Relaxed structures from a DFT study of Cr at the coincidence interface of Cu(111) with bcc Ta(110)

They can include metastable forms and reference structures, such as a clean host or a free molecule. Learned potentials proposed many of the starting structures, and made any amorphous part.

A periodic cell (CrCu97Ta40, net moment 3.7 μB), relaxed in r2SCAN with the first 24 atoms held:
138
Lattice="7.5846 4.379 0 -2.5282 8.7579 0 0.9129 1.7468 23.9855" pbc="T T T"
Ta 0.338 3.872 20.048
Ta 3.619 4.77 20.002
Ta 6.896 5.652 20.015
Ta 4.634 7.392 20.05
Ta -0.975 8.268 20.037
Ta 0.043 10.903 19.997
Ta 3.338 11.817 20.033
Ta 1.357 6.507 20.109
Ta 2.33 9.189 20.098
Ta 5.619 10.016 20.083
Cu 1.108 2.26 22.237
Cu 2.27 4.449 22.222
Cu 5.094 4.63 22.236
Cu 1.385 11.192 22.22
Cu 3.554 6.615 22.31
Cu 6.22 6.824 22.319
Cu 0.084 9.008 22.298
Cu 5.026 13.202 22.303
Cu 4.904 8.844 22.408
Cu 3.815 10.988 22.425
Cu 6.289 11.154 22.401
Cu 7.389 9.021 22.455
Cu 1.112 6.769 22.619
Cu 2.482 8.844 22.604
Cu 2.814 2.082 0.335
Cu 0.257 2.036 0.409
Cu 4.072 4.24 0.398
Cu 6.596 4.229 0.39
Cu -0.964 8.664 0.374
Cu 2.813 10.805 0.414
Cu 1.528 4.202 0.498
Cu 5.317 6.412 0.503
Cu 1.538 8.643 0.504
Cu 4.082 8.591 0.508
Cu 5.359 10.832 0.453
Cu -1.022 4.234 0.591
Cu 2.811 6.374 0.551
Cu 0.254 6.454 0.602
Cu 1.568 1.331 2.461
Cu 2.832 3.505 2.49
Cu 5.356 3.506 2.477
Cu 6.619 5.687 2.499
Cu 1.547 10.089 2.507
Cu 4.067 10.065 2.515
Cu 5.353 12.274 2.484
Cu 0.28 3.489 2.551
Cu -1.014 5.691 2.603
Cu 1.528 5.674 2.587
Cu 4.075 5.674 2.552
Cu 0.264 7.901 2.57
Cu 2.784 7.871 2.558
Cu 5.311 7.862 2.589
Cu 0.309 0.581 4.542
Cu 4.088 11.507 4.547
Cu 1.576 2.776 4.551
Cu 4.097 2.774 4.559
Cu 0.26 4.944 4.633
Cu 2.811 4.952 4.601
Cu 5.357 4.955 4.555
Cu -1 7.142 4.636
Cu 1.518 7.131 4.634
Cu 4.038 7.137 4.617
Cu 6.601 7.141 4.59
Cu 0.284 9.342 4.594
Cu 2.798 9.319 4.597
Cu 5.308 9.315 4.647
Cu 0.323 2.049 6.581
Cu 2.838 2.04 6.627
Cu 1.546 4.232 6.646
Cu 4.098 4.236 6.617
Cu 6.629 4.187 6.567
Cu 5.318 6.423 6.611
Cu 2.824 10.753 6.62
Cu 0.258 6.393 6.716
Cu 2.78 6.402 6.702
Cu -0.986 8.595 6.679
Cu 1.534 8.569 6.682
Cu 4.042 8.573 6.731
Cu 6.587 8.581 6.7
Cu 5.323 10.753 6.709
Cu 2.813 3.536 8.647
Cr 6.631 5.67 8.628
Cu 2.821 12.181 8.603
Cu 0.315 3.513 8.717
Cu 4.066 5.71 8.709
Cu 1.56 9.996 8.681
Cu -0.953 10.077 8.682
Cu 5.33 12.187 8.749
Cu -0.972 5.663 8.808
Cu 1.543 5.677 8.812
Cu 0.279 7.843 8.78
Cu 5.348 7.895 8.792
Cu 4.052 10.01 8.827
Cu 2.802 7.83 8.87
Cu 5.37 4.816 10.621
Cu 1.497 11.504 10.575
Cu 1.626 2.819 10.783
Cu 6.721 7.021 10.797
Cu 0.174 9.395 10.752
Cu 5.307 13.644 10.816
Cu 0.305 4.843 10.9
Cu 2.97 5.037 10.874
Cu -1.034 7.197 10.871
Cu 5.415 9.39 10.94
Cu 3.932 11.41 10.906
Cu 1.441 7.039 10.974
Cu 4.271 7.194 10.952
Cu 2.632 9.228 10.981
Ta 0.936 1.728 13.118
Ta 1.926 4.347 13.149
Ta 5.273 5.289 13.1
Ta 1.757 11.358 13.086
Ta -0.302 6.119 13.181
Ta 2.953 6.969 13.192
Ta 6.251 7.915 13.171
Ta 0.735 8.713 13.157
Ta 3.989 9.602 13.194
Ta 5.013 12.232 13.16
Ta 0.325 3.919 15.447
Ta 3.612 4.781 15.409
Ta 6.896 5.676 15.411
Ta -0.941 8.29 15.439
Ta 0.076 10.911 15.391
Ta 3.353 11.803 15.424
Ta 1.338 6.54 15.48
Ta 4.612 7.412 15.464
Ta 2.348 9.17 15.473
Ta 5.624 10.046 15.475
Ta 0.957 1.715 17.72
Ta 1.968 4.347 17.737
Ta 5.246 5.22 17.721
Ta 1.703 11.348 17.722
Ta 4.999 12.227 17.749
Ta -0.308 6.086 17.8
Ta 2.969 6.979 17.786
Ta 6.26 7.843 17.765
Ta 0.7 8.718 17.774
Ta 3.98 9.606 17.794

A slab (CrCu97Ta40, net moment 4 μB), relaxed in r2SCAN with the first 24 atoms held:
138
Lattice="7.5846 4.379 0 -2.5282 8.7579 0 0 0 34.55" pbc="T T F"
Ta 2.571 2.145 13.294
Ta 0.338 3.872 13.345
Ta 3.619 4.77 13.299
Ta 6.896 5.652 13.312
Ta 4.634 7.392 13.348
Ta -0.975 8.268 13.334
Ta 3.338 11.817 13.331
Ta 1.357 6.507 13.406
Ta 2.33 9.189 13.396
Ta 5.619 10.016 13.38
Cu 1.108 2.26 15.534
Cu 3.913 2.434 15.518
Cu 2.27 4.449 15.52
Cu 5.094 4.63 15.534
Cu 7.554 4.444 15.601
Cu 3.554 6.615 15.607
Cu 6.22 6.824 15.617
Cu 0.084 9.008 15.596
Cu -1.296 6.775 15.698
Cu 4.904 8.844 15.705
Cu 3.815 10.988 15.722
Cu -0.196 4.642 15.753
Cu 1.112 6.769 15.916
Cu 2.482 8.844 15.901
Ta 0.951 1.713 6.493
Ta 4.236 2.578 6.498
Ta 1.959 4.343 6.498
Ta 5.245 5.208 6.495
Ta -0.321 6.087 6.51
Ta 2.972 6.968 6.508
Ta 6.254 7.84 6.503
Ta 0.694 8.71 6.508
Ta 3.988 9.591 6.511
Ta 5 12.219 6.501
Ta 2.592 2.145 8.711
Ta 0.313 3.902 8.725
Ta 3.602 4.775 8.711
Ta 6.89 5.651 8.711
Ta 1.326 6.527 8.743
Ta 4.611 7.403 8.733
Ta -0.944 8.273 8.731
Ta 2.341 9.151 8.742
Ta 5.627 10.027 8.744
Ta 3.355 11.778 8.721
Ta 0.955 1.706 11.03
Ta 4.231 2.579 11.037
Ta 1.962 4.342 11.039
Ta 5.241 5.213 11.033
Ta -0.312 6.076 11.094
Ta 2.966 6.973 11.076
Ta 6.252 7.836 11.064
Ta 0.701 8.705 11.075
Ta 3.981 9.598 11.086
Ta 5.002 12.218 11.054
Cu 3.726 3.844 17.625
Cu -0.076 1.615 17.683
Cu 2.476 1.67 17.659
Cu 1.169 3.799 17.703
Cu 6.256 3.814 17.702
Cu 4.982 6.001 17.691
Cu -1.31 8.219 17.737
Cu 2.445 5.965 17.787
Cu 3.728 8.139 17.84
Cu 6.232 8.174 17.792
Cu 2.457 10.406 17.784
Cu 5.001 10.359 17.797
Cu -0.107 5.996 17.875
Cu 1.171 8.217 17.881
Cu 1.205 0.915 19.78
Cu -0.06 3.081 19.807
Cu 2.472 3.104 19.763
Cu 4.988 3.105 19.791
Cu 1.194 5.261 19.847
Cu 3.736 5.273 19.796
Cu 6.263 5.282 19.781
Cu 4.989 7.445 19.849
Cu 1.18 9.682 19.84
Cu 3.709 9.65 19.845
Cu 4.983 11.852 19.808
Cu -1.353 5.258 19.877
Cu 2.447 7.449 19.872
Cu -0.092 7.468 19.879
Cu 1.203 2.371 21.864
Cu 3.722 2.377 21.873
Cu -0.067 4.549 21.899
Cu 2.468 4.554 21.879
Cu 4.997 4.554 21.861
Cu 7.519 4.56 21.866
Cu -1.351 6.738 21.912
Cu 1.186 6.735 21.919
Cu 3.721 6.733 21.899
Cu 6.259 6.74 21.883
Cu -0.081 8.94 21.896
Cu 2.441 8.934 21.897
Cu 4.973 8.922 21.91
Cu 3.718 11.122 21.883
Cu -0.067 1.634 23.948
Cu 2.455 1.634 23.947
Cu 1.205 3.822 23.949
Cu 3.727 3.82 23.942
Cu 6.256 3.814 23.941
Cu 4.991 5.993 23.941
Cu -0.073 6.009 23.97
Cu 2.462 6.009 23.968
Cu -1.342 8.199 23.958
Cu 1.18 8.201 23.964
Cu 3.7 8.201 23.952
Cu 6.26 8.2 23.951
Cu 2.45 10.392 23.951
Cu 4.978 10.377 23.971
Cu 1.199 0.897 26.015
Cu -0.037 3.085 26.021
Cu 2.465 3.082 26.01
Cu 4.984 3.105 26.008
Cu -1.325 5.307 26.034
Cu 1.188 5.278 26.021
Cu 3.699 5.258 26.023
Cu 6.273 5.258 26.016
Cu -0.081 7.482 26.024
Cu 2.415 7.47 26.03
Cu 1.19 9.67 26.016
Cu 3.699 9.691 26.028
Cu 4.986 11.845 26.019
Cr 4.98 7.471 26.081
Cu 1.207 2.36 28.063
Cu 3.728 2.367 28.058
Cu -0.083 4.548 28.064
Cu 2.445 4.545 28.063
Cu 4.984 4.566 28.052
Cu 7.526 4.554 28.065
Cu 1.175 6.736 28.072
Cu 3.694 6.731 28.138
Cu 6.269 6.732 28.132
Cu -1.338 6.755 28.077
Cu -0.063 8.935 28.066
Cu 2.46 8.932 28.062
Cu 4.978 8.959 28.139
Cu 3.718 11.142 28.067

A slab (CrCu97Ta40, net moment 4.3 μB), relaxed in r2SCAN with the first 24 atoms held:
138
Lattice="7.5846 4.379 0 -2.5282 8.7579 0 0 0 34.55" pbc="T T F"
Ta 2.571 2.145 13.294
Ta 0.338 3.872 13.345
Ta 3.619 4.77 13.299
Ta 6.896 5.652 13.312
Ta 4.634 7.392 13.348
Ta -0.975 8.268 13.334
Ta 3.338 11.817 13.331
Ta 1.357 6.507 13.406
Ta 2.33 9.189 13.396
Ta 5.619 10.016 13.38
Cu 1.108 2.26 15.534
Cu 3.913 2.434 15.518
Cu 2.27 4.449 15.52
Cu 5.094 4.63 15.534
Cu 7.554 4.444 15.601
Cu 3.554 6.615 15.607
Cu 6.22 6.824 15.617
Cu 0.084 9.008 15.596
Cu -1.296 6.775 15.698
Cu 4.904 8.844 15.705
Cu 3.815 10.988 15.722
Cu -0.196 4.642 15.753
Cu 1.112 6.769 15.916
Cu 2.482 8.844 15.901
Ta 0.951 1.712 6.494
Ta 4.236 2.576 6.497
Ta 1.959 4.342 6.498
Ta 5.245 5.207 6.495
Ta -0.32 6.086 6.509
Ta 2.972 6.966 6.509
Ta 6.254 7.838 6.503
Ta 0.695 8.709 6.507
Ta 3.988 9.589 6.51
Ta 4.999 12.217 6.502
Ta 2.593 2.144 8.711
Ta 0.313 3.901 8.725
Ta 3.601 4.774 8.712
Ta 6.89 5.65 8.712
Ta 1.326 6.526 8.744
Ta 4.612 7.402 8.734
Ta -0.944 8.273 8.731
Ta 2.342 9.15 8.742
Ta 5.626 10.027 8.744
Ta 3.355 11.777 8.721
Ta 0.956 1.706 11.03
Ta 4.232 2.579 11.037
Ta 1.962 4.342 11.04
Ta 5.24 5.213 11.033
Ta -0.312 6.076 11.094
Ta 2.966 6.973 11.076
Ta 6.252 7.835 11.064
Ta 0.702 8.704 11.075
Ta 3.982 9.598 11.086
Ta 5.002 12.217 11.054
Cu 3.726 3.845 17.624
Cu -0.077 1.616 17.683
Cu 2.477 1.671 17.659
Cu 1.169 3.8 17.704
Cu 6.256 3.815 17.702
Cu 4.982 6.002 17.691
Cu -1.31 8.219 17.736
Cu 2.443 5.966 17.79
Cu 3.728 8.14 17.841
Cu 6.231 8.174 17.793
Cu 2.458 10.407 17.787
Cu 5 10.359 17.797
Cu -0.107 5.995 17.875
Cu 1.171 8.217 17.88
Cu 1.206 0.915 19.777
Cu -0.061 3.081 19.808
Cu 2.473 3.104 19.761
Cu 4.988 3.109 19.793
Cu 3.735 5.274 19.797
Cu 6.262 5.283 19.782
Cu 1.183 9.681 19.843
Cu 3.709 9.65 19.848
Cu 4.983 11.852 19.806
Cu -1.354 5.257 19.879
Cu 1.19 5.26 19.851
Cu 2.446 7.45 19.874
Cu 4.988 7.446 19.853
Cu -0.093 7.468 19.877
Cu 1.206 2.37 21.86
Cu 3.726 2.378 21.872
Cu -0.076 4.544 21.908
Cu 2.464 4.553 21.877
Cu 4.996 4.562 21.867
Cu 7.521 4.561 21.862
Cu -1.352 6.739 21.91
Cu 1.18 6.734 21.917
Cu 3.72 6.735 21.903
Cu 6.258 6.742 21.888
Cu -0.077 8.939 21.895
Cu 2.447 8.931 21.907
Cu 4.971 8.923 21.918
Cu 3.718 11.126 21.882
Cu -0.064 1.633 23.94
Cu 2.46 1.636 23.942
Cu 1.196 3.818 23.949
Cu 3.726 3.824 23.937
Cu 6.254 3.821 23.938
Cu -0.082 6.004 23.97
Cu 2.455 6.006 23.958
Cu 4.99 6.01 23.953
Cu -1.339 8.201 23.955
Cu 1.188 8.196 23.963
Cu 3.714 8.194 23.974
Cu 6.244 8.196 23.972
Cu 2.456 10.389 23.952
Cu 4.977 10.385 23.972
Cu 1.191 0.906 26.006
Cu -0.075 3.094 26.014
Cu 2.456 3.095 26.003
Cu 4.981 3.095 25.996
Cu -1.344 5.279 26.046
Cu 1.195 5.284 26.011
Cu 3.723 5.28 26.002
Cu 6.253 5.275 25.999
Cu -0.07 7.474 26.015
Cu 2.456 7.473 26.025
Cu 4.983 7.474 26.04
Cu 1.187 9.665 26.004
Cu 3.719 9.659 26.04
Cu 4.983 11.846 26.017
Cu 3.718 2.374 28.049
Cu 4.979 4.567 28.048
Cu 1.197 2.36 28.055
Cu 2.465 4.538 28.051
Cu 7.518 4.546 28.056
Cu -0.023 4.55 28.061
Cu 1.189 6.743 28.066
Cu 3.691 6.706 28.061
Cu 6.276 6.704 28.055
Cu -1.311 6.784 28.064
Cu 2.402 8.937 28.062
Cu -0.08 8.952 28.055
Cu 3.692 11.167 28.056
Cr 4.981 8.934 28.3

A slab (CrCu98Ta40, net moment 3.5 μB), relaxed in r2SCAN with the first 24 atoms held:
139
Lattice="7.5846 4.379 0 -2.5282 8.7579 0 0 0 34.55" pbc="T T F"
Ta 2.571 2.145 13.294
Ta 0.338 3.872 13.345
Ta 3.619 4.77 13.299
Ta 6.896 5.652 13.312
Ta 4.634 7.392 13.348
Ta -0.975 8.268 13.334
Ta 3.338 11.817 13.331
Ta 1.357 6.507 13.406
Ta 2.33 9.189 13.396
Ta 5.619 10.016 13.38
Cu 1.108 2.26 15.534
Cu 3.913 2.434 15.518
Cu 2.27 4.449 15.52
Cu 5.094 4.63 15.534
Cu 7.554 4.444 15.601
Cu 3.554 6.615 15.607
Cu 6.22 6.824 15.617
Cu 0.084 9.008 15.596
Cu -1.296 6.775 15.698
Cu 4.904 8.844 15.705
Cu 3.815 10.988 15.722
Cu -0.196 4.642 15.753
Cu 1.112 6.769 15.916
Cu 2.482 8.844 15.901
Cr 5.628 10.024 4.45
Ta 0.959 1.709 6.47
Ta 4.229 2.589 6.481
Ta 1.967 4.328 6.482
Ta 5.237 5.208 6.471
Ta -0.289 6.099 6.522
Ta 2.962 6.945 6.491
Ta 6.253 7.851 6.455
Ta 0.704 8.73 6.489
Ta 3.958 9.575 6.522
Ta 5.001 12.202 6.454
Ta 2.594 2.145 8.706
Ta 0.312 3.895 8.719
Ta 3.601 4.773 8.707
Ta 6.89 5.649 8.689
Ta 4.612 7.398 8.726
Ta -0.944 8.276 8.724
Ta 3.356 11.781 8.715
Ta 1.336 6.526 8.763
Ta 2.332 9.148 8.761
Ta 5.627 10.026 8.755
Ta 0.955 1.706 11.022
Ta 4.232 2.581 11.034
Ta 1.961 4.34 11.037
Ta 5.241 5.213 11.024
Ta -0.313 6.075 11.092
Ta 2.968 6.972 11.077
Ta 6.253 7.836 11.063
Ta 0.7 8.705 11.075
Ta 3.983 9.599 11.085
Ta 5.001 12.217 11.053
Cu 3.726 3.844 17.624
Cu -0.077 1.615 17.683
Cu 2.477 1.67 17.659
Cu 1.169 3.799 17.704
Cu 6.256 3.813 17.702
Cu 4.982 6.001 17.691
Cu -1.31 8.219 17.736
Cu 2.443 5.965 17.789
Cu 3.728 8.14 17.84
Cu 6.231 8.173 17.793
Cu 2.457 10.407 17.786
Cu 5 10.359 17.796
Cu -0.106 5.995 17.875
Cu 1.171 8.217 17.881
Cu 1.206 0.915 19.777
Cu -0.061 3.08 19.808
Cu 2.473 3.103 19.762
Cu 4.987 3.108 19.794
Cu 3.735 5.273 19.797
Cu 6.262 5.281 19.781
Cu 1.183 9.68 19.844
Cu 3.709 9.65 19.847
Cu 4.983 11.851 19.805
Cu -1.354 5.257 19.877
Cu 1.191 5.26 19.85
Cu 2.446 7.449 19.873
Cu 4.988 7.444 19.851
Cu -0.092 7.468 19.877
Cu 1.206 2.37 21.861
Cu 3.724 2.378 21.875
Cu -0.074 4.544 21.906
Cu 2.466 4.552 21.878
Cu 4.995 4.561 21.868
Cu 7.521 4.559 21.862
Cu -1.351 6.739 21.908
Cu 1.182 6.734 21.917
Cu 3.72 6.734 21.902
Cu 6.258 6.739 21.886
Cu -0.078 8.94 21.895
Cu 2.446 8.931 21.907
Cu 4.971 8.922 21.912
Cu 3.717 11.126 21.881
Cu -0.063 1.631 23.94
Cu 2.461 1.635 23.947
Cu 1.198 3.817 23.949
Cu 3.727 3.823 23.945
Cu 6.254 3.823 23.94
Cu -0.08 6.004 23.968
Cu 2.455 6.003 23.961
Cu 4.989 6.007 23.953
Cu -1.338 8.199 23.954
Cu 1.185 8.197 23.966
Cu 3.713 8.192 23.966
Cu 6.246 8.193 23.962
Cu 2.455 10.39 23.953
Cu 4.976 10.385 23.962
Cu 1.193 0.904 26.008
Cu -0.071 3.091 26.009
Cu 2.459 3.094 26.008
Cu 4.986 3.094 26.007
Cu -1.343 5.279 26.021
Cu 1.189 5.28 26.017
Cu 3.72 5.282 26.013
Cu 6.252 5.283 26.005
Cu -0.078 7.47 26.02
Cu 2.45 7.469 26.021
Cu 4.981 7.469 26.018
Cu 1.19 9.662 26.014
Cu 3.714 9.659 26.018
Cu 4.981 11.85 26.012
Cu 1.192 2.366 28.05
Cu 4.984 4.556 28.05
Cu 3.72 2.367 28.052
Cu -0.076 4.554 28.057
Cu 2.455 4.555 28.054
Cu 7.512 4.556 28.05
Cu -1.34 6.744 28.06
Cu 1.187 6.743 28.062
Cu 3.717 6.743 28.059
Cu 6.247 6.744 28.052
Cu -0.074 8.934 28.056
Cu 2.452 8.934 28.06
Cu 4.979 8.933 28.061
Cu 3.718 11.124 28.055

A slab (CrCu98Ta40, net moment 4.8 μB), relaxed in r2SCAN with the first 24 atoms held:
139
Lattice="7.5846 4.379 0 -2.5282 8.7579 0 0 0 34.55" pbc="T T F"
Ta 2.571 2.145 13.294
Ta 0.338 3.872 13.345
Ta 3.619 4.77 13.299
Ta 6.896 5.652 13.312
Ta 4.634 7.392 13.348
Ta -0.975 8.268 13.334
Ta 3.338 11.817 13.331
Ta 1.357 6.507 13.406
Ta 2.33 9.189 13.396
Ta 5.619 10.016 13.38
Cu 1.108 2.26 15.534
Cu 3.913 2.434 15.518
Cu 2.27 4.449 15.52
Cu 5.094 4.63 15.534
Cu 7.554 4.444 15.601
Cu 3.554 6.615 15.607
Cu 6.22 6.824 15.617
Cu 0.084 9.008 15.596
Cu -1.296 6.775 15.698
Cu 4.904 8.844 15.705
Cu 3.815 10.988 15.722
Cu -0.196 4.642 15.753
Cu 1.112 6.769 15.916
Cu 2.482 8.844 15.901
Ta 0.951 1.712 6.494
Ta 4.236 2.576 6.497
Ta 1.959 4.342 6.498
Ta 5.245 5.207 6.495
Ta -0.32 6.086 6.51
Ta 2.972 6.966 6.509
Ta 6.254 7.838 6.503
Ta 0.695 8.709 6.507
Ta 3.988 9.589 6.51
Ta 4.999 12.217 6.502
Ta 2.593 2.144 8.711
Ta 0.312 3.901 8.725
Ta 3.601 4.774 8.712
Ta 6.89 5.65 8.712
Ta 1.326 6.526 8.744
Ta 4.612 7.402 8.733
Ta -0.944 8.273 8.731
Ta 2.342 9.15 8.742
Ta 5.626 10.027 8.744
Ta 3.355 11.777 8.721
Ta 0.956 1.706 11.03
Ta 4.232 2.579 11.037
Ta 1.962 4.342 11.04
Ta 5.24 5.212 11.033
Ta -0.312 6.076 11.094
Ta 2.966 6.973 11.076
Ta 6.252 7.835 11.064
Ta 0.702 8.704 11.075
Ta 3.981 9.598 11.086
Ta 5.002 12.217 11.054
Cu 3.726 3.845 17.623
Cu -0.076 1.616 17.683
Cu 2.477 1.67 17.659
Cu 1.168 3.8 17.703
Cu 6.257 3.814 17.702
Cu 4.982 6.003 17.691
Cu -1.311 8.219 17.736
Cu 2.442 5.966 17.79
Cu 3.728 8.14 17.841
Cu 6.231 8.175 17.794
Cu 2.457 10.406 17.787
Cu 5 10.36 17.798
Cu -0.108 5.996 17.876
Cu 1.17 8.216 17.88
Cu 1.207 0.916 19.777
Cu -0.061 3.082 19.808
Cu 2.474 3.104 19.758
Cu 4.988 3.109 19.791
Cu 3.736 5.276 19.794
Cu 6.264 5.284 19.78
Cu 1.183 9.678 19.843
Cu 4.984 11.853 19.808
Cu -1.356 5.259 19.882
Cu 1.189 5.261 19.85
Cu 2.445 7.45 19.873
Cu 4.989 7.447 19.855
Cu -0.095 7.468 19.878
Cu 3.709 9.65 19.85
Cu 1.208 2.371 21.858
Cu 3.726 2.377 21.867
Cu -0.077 4.546 21.91
Cu 2.465 4.554 21.87
Cu 4.999 4.564 21.86
Cu 7.524 4.564 21.864
Cu -1.354 6.742 21.917
Cu 1.179 6.735 21.918
Cu 3.72 6.737 21.904
Cu 6.262 6.744 21.888
Cu -0.077 8.938 21.899
Cu 2.446 8.928 21.91
Cu 4.971 8.924 21.924
Cu 3.718 11.127 21.881
Cu -0.056 1.638 23.945
Cu 2.463 1.634 23.94
Cu 1.197 3.821 23.943
Cu 3.73 3.826 23.923
Cu 6.258 3.828 23.933
Cu 4.993 6.013 23.946
Cu 2.456 10.388 23.947
Cu -0.085 6.007 23.974
Cu 2.453 6.007 23.954
Cu -1.339 8.204 23.969
Cu 1.187 8.192 23.974
Cu 3.713 8.193 23.983
Cu 6.246 8.195 23.979
Cu 4.973 10.389 23.977
Cu 1.202 0.916 26.025
Cu -0.06 3.096 26.027
Cu 2.464 3.097 25.984
Cu 4.988 3.097 25.981
Cu -1.347 5.281 26.034
Cu 1.187 5.283 26.009
Cu 3.724 5.284 25.988
Cu 6.26 5.291 25.996
Cu -0.08 7.471 26.032
Cu 2.455 7.461 26.041
Cu 4.979 7.465 26.039
Cu 1.194 9.658 26.008
Cu 3.71 9.667 26.038
Cu 4.973 11.857 26.03
Cu 3.725 2.344 28.027
Cu 2.44 4.568 28.029
Cu 5.012 4.572 28.018
Cu 1.217 2.382 28.088
Cu -0.078 4.56 28.069
Cu 7.521 4.569 28.063
Cu -1.349 6.748 28.072
Cu 1.183 6.742 28.075
Cu 3.721 6.722 28.101
Cu 6.26 6.751 28.067
Cu -0.07 8.931 28.069
Cu 2.455 8.925 28.075
Cu 4.975 8.934 28.075
Cu 3.7 11.138 28.096
Cr 3.746 3.836 30.084

A slab (CrCu98Ta40, net moment 4.8 μB), relaxed in r2SCAN with the first 24 atoms held:
139
Lattice="7.5846 4.379 0 -2.5282 8.7579 0 0 0 34.55" pbc="T T F"
Ta 2.571 2.145 13.294
Ta 0.338 3.872 13.345
Ta 3.619 4.77 13.299
Ta 6.896 5.652 13.312
Ta 4.634 7.392 13.348
Ta -0.975 8.268 13.334
Ta 3.338 11.817 13.331
Ta 1.357 6.507 13.406
Ta 2.33 9.189 13.396
Ta 5.619 10.016 13.38
Cu 1.108 2.26 15.534
Cu 3.913 2.434 15.518
Cu 2.27 4.449 15.52
Cu 5.094 4.63 15.534
Cu 7.554 4.444 15.601
Cu 3.554 6.615 15.607
Cu 6.22 6.824 15.617
Cu 0.084 9.008 15.596
Cu -1.296 6.775 15.698
Cu 4.904 8.844 15.705
Cu 3.815 10.988 15.722
Cu -0.196 4.642 15.753
Cu 1.112 6.769 15.916
Cu 2.482 8.844 15.901
Ta 0.951 1.712 6.494
Ta 4.236 2.576 6.497
Ta 1.959 4.342 6.498
Ta 5.245 5.207 6.495
Ta -0.32 6.086 6.509
Ta 2.972 6.966 6.508
Ta 6.254 7.838 6.503
Ta 0.695 8.709 6.507
Ta 3.988 9.589 6.51
Ta 4.999 12.217 6.502
Ta 2.593 2.144 8.711
Ta 0.313 3.901 8.725
Ta 3.601 4.774 8.712
Ta 6.89 5.65 8.712
Ta 1.326 6.526 8.743
Ta 4.611 7.403 8.733
Ta -0.944 8.273 8.731
Ta 2.342 9.15 8.742
Ta 5.626 10.027 8.744
Ta 3.355 11.777 8.721
Ta 0.956 1.706 11.03
Ta 4.232 2.579 11.037
Ta 1.962 4.342 11.04
Ta 5.24 5.213 11.033
Ta -0.312 6.076 11.094
Ta 2.966 6.973 11.076
Ta 6.252 7.836 11.064
Ta 0.702 8.704 11.075
Ta 3.981 9.598 11.086
Ta 5.002 12.217 11.054
Cu 3.727 3.845 17.623
Cu -0.076 1.616 17.683
Cu 2.478 1.669 17.659
Cu 1.169 3.799 17.703
Cu 6.257 3.814 17.702
Cu 4.983 6.002 17.691
Cu -1.31 8.218 17.736
Cu 2.444 5.966 17.79
Cu 3.728 8.141 17.842
Cu 6.231 8.174 17.794
Cu 2.458 10.407 17.787
Cu 5 10.359 17.797
Cu -0.107 5.995 17.875
Cu 1.171 8.216 17.881
Cu 1.207 0.914 19.777
Cu -0.061 3.081 19.808
Cu 2.475 3.103 19.758
Cu 4.99 3.109 19.793
Cu 1.191 5.261 19.85
Cu 3.737 5.275 19.796
Cu 6.264 5.283 19.781
Cu 1.184 9.679 19.843
Cu 4.984 11.852 19.809
Cu -1.355 5.258 19.879
Cu 2.447 7.449 19.876
Cu 4.989 7.446 19.854
Cu -0.092 7.465 19.877
Cu 3.709 9.651 19.851
Cu 1.207 2.369 21.855
Cu 3.728 2.378 21.868
Cu -0.076 4.547 21.905
Cu 2.468 4.553 21.871
Cu 5.002 4.564 21.865
Cu 7.524 4.56 21.866
Cu -1.351 6.738 21.915
Cu 1.182 6.733 21.92
Cu 3.722 6.734 21.907
Cu 6.26 6.741 21.889
Cu -0.076 8.935 21.893
Cu 2.447 8.929 21.91
Cu 4.971 8.924 21.92
Cu 3.72 11.128 21.886
Cu -0.061 1.632 23.942
Cu 2.464 1.631 23.931
Cu 1.197 3.82 23.935
Cu 3.735 3.826 23.929
Cu 6.259 3.827 23.947
Cu -0.08 6.006 23.979
Cu 2.457 6.002 23.96
Cu 4.995 6.009 23.959
Cu -1.335 8.199 23.961
Cu 1.187 8.193 23.972
Cu 3.713 8.192 23.977
Cu 6.246 8.197 23.969
Cu 2.457 10.391 23.951
Cu 4.977 10.386 23.977
Cu 1.199 0.905 26.005
Cu -0.068 3.096 26.006
Cu 2.462 3.095 25.97
Cu 4.99 3.099 26.002
Cu -1.334 5.279 26.043
Cu 1.189 5.278 26.015
Cu 3.728 5.279 26.009
Cu 6.254 5.283 26.026
Cu -0.074 7.478 26.041
Cu 2.452 7.462 26.031
Cu 4.984 7.471 26.028
Cu 1.19 9.661 26.009
Cu 3.713 9.661 26.028
Cu 4.986 11.851 26.024
Cu 1.176 2.356 28.028
Cu 3.743 2.356 28.029
Cu 2.458 4.576 28.035
Cu -0.056 4.545 28.098
Cu 4.972 4.546 28.088
Cu 7.512 4.553 28.064
Cu -1.332 6.745 28.076
Cu 1.188 6.749 28.075
Cu 3.723 6.745 28.069
Cu 6.247 6.742 28.065
Cu 2.457 8.932 28.069
Cu 4.989 8.933 28.072
Cu -0.071 8.954 28.097
Cu 3.725 11.124 28.064
Cr 2.459 3.084 30.095
